Computed values

Calculations on one palladium atom adsorbed on a 1T-phase ZrS2 monolayer with rev-vdW-DF2 (remark: the same calculation in r2SCAN+rVV10 missed its lab check on barriers) yield an E_d (hopping, easiest direction) of 0.764 eV.
With r²SCAN+rVV10, we obtain for polar orthorhombic (Pca21) ZrO2 with Sn on 6.25% of the cation sites ((111) film at -2% biaxial strain, one quasi-random Zr30Sn2O64 cell, single domain, axis 1 the long one and 3 along the polarization as counted from fluorite) (remark: not checked against measurements) a piezoelectric modulus d33,f of a laterally clamped film along the surface normal of -3.55 pm/V.
Calculations on interstitial oxygen in amorphous gallium zinc oxide (Ga:Zn = 2:1) (averaged over sites) with r²SCAN (remark: a learned potential made the glass; not checked against measurements, and a related check on crystals missed; the RPA puts such levels lower in energy) yield a (0/2−) transition level below the conduction band of 1.40 eV.
With TASK, we obtain for interstitial H near the Al2O3–InAs(001) interface (In-terminated InAs) (4.5 Å into the amorphous Al2O3 from interface 2, the lower cation-terminated (001) face of InAs against Al2O3, bonded to 1 O at charge +1, bonded to 2 Al at charge -1) (remark: one site in one model; one charge is only metastable; includes a wider rearrangement of the stack; not converged with the cell's size; its depth differs with its charge; the same calculation in HSE06 missed its lab check) an E_t − E_v (+1/-1), InAs of 1.58 eV.
With PBEsol on HSE06 geometries, we obtain for a defect pair of Zr incorporated on the Si sublattice and As incorporated on the Si sublattice in low quartz (SiO2) (charge 0, spin 1/2, about C1 symmetry, nucleus: O with 1 Si at 1.63 Å and 1 As at 1.75 Å, 1.75 Å from the atom with the most spin) (remark: this charge is never the stable one) a ¹⁷O A_iso of -40.4 MHz, an anisotropic ¹⁷O hyperfine coupling constant b (A∥ = a + 2b) of -9.95 MHz, a ¹⁷O quadrupole coupling constant of -6.96 MHz and a Voronoi spin population of the atom of 0.059 electrons.
Calculations on F-43m InSb containing 4.5×10²⁰ cm⁻³ of Cd_In defects (3.12% of In sites) (without spin-orbit coupling, r2SCAN+rVV10 cell size and shape kept as before doping, periodically spaced neutral dopants) with HSE06 on r²SCAN geometries (remark: not checked against measurements) yield a Fermi velocity relative to that of the undoped band, corrected for supercell zone folding of 1, a spectral weight of the unfolded band at the Fermi surface of 97 %, a Cd-derived fraction of the band at the Fermi level E_F of 1.3 % and a band weight on replaced host atom (undoped, at FS) of 0.6 %.
With r²SCAN molecular dynamics, we obtain for the recoil ejection of Si from the surface of 4H-SiC(000-1) with one H on each top C atom (Si atom 1.70 Å below the topmost atom, with 4 Si-C bonds to the surface, 17.81 eV recoil along the outward surface normal, 0.98 nm² cell, 0 K, single trajectory) a normal kinetic energy of the Si atom at 54.55 fs of 0.98 eV, a normal kinetic energy of the Si atom at 78.99 fs of 0.38 eV and a normal kinetic energy of the Si atom at 111.68 fs of 0.29 eV.
Calculations on an ordered monolayer of the phosphonic acid C10H6F17O3P (R-PO(OH)2 → RPO3H* + H*, R = 1H,1H,2H,2H-perfluorodecyl, H* on a surface anion) on bare tetragonal SrTiO3(001), SrO-ended (coverage 2.2 molecules nm⁻², 2 per surface cell) with rev-vdW-DF2 (remark: protons moved, so the layer isn't quite the equation's product; includes a rearrangement of the surface) yield a number of tail bonds in the gauche conformation of 1 per cell, a mean count of surface attachment bonds of 6.5 per molecule, an average O(molecule)–Sr(surface) bond distance of 2.67 angstrom and an average F(molecule)–Sr(surface) bond distance of 2.94 angstrom.